Calculations on Rb4Ag33Cl2 in P-3 with r2SCAN+rVV10 yield a weighted surface energy of the Wulff shape of 0.36 J/m², a fractional area of the dominant set of symmetry-equivalent faces on the Wulff polyhedron of 71 %, an ECS flatness of 4.47, an elongation of the equilibrium crystal habit of 1, a Wulff crystal sphericity of 0.63 and an E_f of a 5 nm nanoparticle of -0.100 eV/atom.
With r2SCAN meta-GGA, we obtain for Ca5Ir2ICl in I4/mcm (face: (0 0 1)) a weighted surface energy of the Wulff shape of 0.45 J/m², a fractional area of the dominant set of symmetry-equivalent faces on the Wulff polyhedron of 47 %, an ECS flatness of 2.2, an elongation of the equilibrium crystal habit of 1, a Wulff crystal sphericity of 0.84 and an E_f of a 5 nm nanoparticle of -0.865 eV/atom.
With r2SCAN meta-GGA, we obtain for CsZr10O4N8 in P21/m a weighted surface energy of the Wulff shape of 0.58 J/m², a fractional area of the dominant set of symmetry-equivalent faces on the Wulff polyhedron of 75 %, an ECS flatness of 5.81, an elongation of the equilibrium crystal habit of 1, a Wulff crystal sphericity of 0.57 and an E_f of a 5 nm nanoparticle of -2.200 eV/atom.
Calculations on C7Pb3Zr8 in P-3m1 with r2SCAN meta-GGA yield a weighted surface energy of the Wulff shape of 0.72 J/m², a fractional area of the dominant set of symmetry-equivalent faces on the Wulff polyhedron of 76 %, an ECS flatness of 5.93, an elongation of the equilibrium crystal habit of 1 and an E_f of a 5 nm nanoparticle of -0.664 eV/atom.
With r2SCAN+rVV10, we obtain for Sr6Zn3Ga2Ge2Se16 in I213 a weighted surface energy of the Wulff shape of 0.62 J/m², an ECS flatness of 1, an elongation of the equilibrium crystal habit of 1, a Wulff crystal sphericity of 0.96 and an E_f of a 5 nm nanoparticle of -1.218 eV/atom.
Calculations on B10Nb2S2SnTi4 in P-6m2 with r2SCAN meta-GGA yield a weighted surface energy of the Wulff shape of 0.60 J/m² and an elongation of the equilibrium crystal habit of 1.
With r2SCAN meta-GGA, we obtain for UReB4 in P-6m2 a weighted surface energy of the Wulff shape of 1.83 J/m², a fractional area of the dominant set of symmetry-equivalent faces on the Wulff polyhedron of 47 %, an ECS flatness of 1, an elongation of the equilibrium crystal habit of 1.47, a Wulff crystal sphericity of 0.91 and an E_f of a 5 nm nanoparticle of 0.000 eV/atom.
With DFT (PBEsol), we obtain for LaHf2N3 in Immm a weighted surface energy of the Wulff shape of 1.63 J/m², a fractional area of the dominant set of symmetry-equivalent faces on the Wulff polyhedron of 24 %, an ECS flatness of 1.17, an elongation of the equilibrium crystal habit of 1.03, a Wulff crystal sphericity of 0.91 and an E_f of a 5 nm nanoparticle of -1.538 eV/atom.